Within HSE06@PBE, tetragonal ordered Ge0.5Sn0.5O (space group P4mm) (constrained to the CdSnO2 lattice) is found to have a theoretical band gap of 2.12 eV.

Mg6S5Se (space group P3m1) was studied in AM05, where its hole mass (harmonic mean over directions) equals 0.730 m_e.

cubic BaFCl (space group F-43m) was studied in LDA, where its lowest optical phonon at the zone centre (negative if imaginary) equals 105.2 cm⁻¹, its mean electronic relative permittivity equals 2.789, its long-wavelength refractive index (mean over directions) equals 1.670 and its birefringence (extraordinary less ordinary index) equals 0.000. In experiments on BaFCl (tetragonal, P4/nmm), the refractive index is 1.64 (single value).

Within r²SCAN, monoclinic TiTaVSi6 (space group P2) is found to have a lattice constant a of 4.662 Å, a lattice constant b of 6.480 Å, a lattice constant c of 4.687 Å, a density of 6.050 g/cm³, a mean distance to the nearest neighbour of 2.515 Å and a β of the conventional cell of 119.7 °.

monoclinic ordered PbZr0.5Ti0.5O3 (space group Cm) was studied in r²SCAN, where its volume equals 13.8 Å³/atom.

Within PBEsol, monoclinic TaVH (space group Cm) ((001)-plane biaxial strain: +1.5%) is found to have a density of states within about 0.2 eV of the Fermi level of 0.595 states/eV per atom, a mean Fermi velocity of 4.676 10⁵ m/s, an energy relative to the unstrained cell of 2.302 meV/atom and a mean in-plane stress, positive in tension of 2.437 GPa.

Within PBE, hexagonal Cu4AlSi (space group P-6m2) is found to have a formation energy of -0.03 eV/atom.

monoclinic PdNiGeSi (space group Pm) was studied in LDA, where its volume equals 13.5 Å³/atom.